Within r²SCAN+U, MgRhPuO6 (space group P-31c) is found to have a magnetic moment per atom of 0.00 Bohr magnetons per atom.

Within r2SCAN, Fe6Zn2C (space group P4/mmm) is found to have a magnetic moment per atom of 1.64 Bohr magnetons per atom.